Calculated properties

| compound | symmetry | system | method | remark | result |
|---|---|---|---|---|---|
| elemental sulfur | P4$_{1}$2$_{1}$2, tetragonal | at p = 4 GPa | RPA@r²SCAN | - | enthalpy relative to the P42/mnm structure 58.24 meV/atom |
| TiTaNi5Pt | Pmm2 | - | PBEsol | - | density of states within about 0.2 eV of the Fermi level 1.319 states/eV per atom; shear modulus (Hill average) 78.16 GPa; Young's modulus (Hill average) 211.0 GPa; Poisson's ratio (Hill average) 0.350; longitudinal speed of sound in a polycrystal 5.284 km/s; transverse speed of sound in a polycrystal 2.538 km/s |
| AuHg2AlSe4 | I-42m | - | PET-OMat-S (machine-learned potential) | - | volume 27.8 Å³ per atom |
| hafnium(IV) sulfide | - | two-dimensional crystal | PBEsol | without LO-TO splitting | highest zone-center phonon frequency 324 cm⁻¹ |
| CaTiP2O8 | C2/m | - | HSE06 | - | theoretical band gap 4.07 eV |
| triberyllium dinitride | P6$_{3}$/mmc, hexagonal | (0001) in-plane biaxial strain of -1.5% | rSCAN | - | mean electron effective mass 0.35 electron masses |
| Pt4HgCu5 | P4/mmm | - | r2SCAN | doubtful: it includes the strain energy of another functional's geometry | formation energy -0.08 eV per atom |
| barium ferroniobate | Fm$\bar{3}$m, cubic | - | PBEsol | not the ground state | largest spin moment on one atom 3.901 μB |